formula, space group, theory, remark, formation energy [eV per atom], observed
orthorhombic AlSb, Cmcm, PET-OMat-S (machine-learned potential), -, 0.03, AlSb (F-43m): formation enthalpy = -50.2 kJ/mol
monoclinic PdCr2Te4, C2/m, PBEsol, not the ground state, -0.20, -
orthorhombic CaPbAg4Ge2S8, P222, r²SCAN, -, -0.61, -
monoclinic CoIrAl2Cu2, C2/m, MACE-MPA-0 (machine-learned potential), "doubtful: the cells may differ in a second way, such as a distortion that only some of them made, so their differences needn't come from the stated change", -0.27, -
cubic Sc3BiO, Pm-3m, MS1, -, -1.36, -
tetragonal MoPd5Si4, P4/mmm, rev-vdW-DF2, doubtful: it includes the strain energy of another functional's geometry, -0.19, -
cubic Li3VTe4, P-43m, r²SCAN, -, -0.74, -
cubic NaHg, Pm-3m, LDA, doubtful: it includes the strain energy of another functional's geometry, -0.25, NaHg (phase not stated): formation enthalpy = -11.3 kcal/mol (298 K)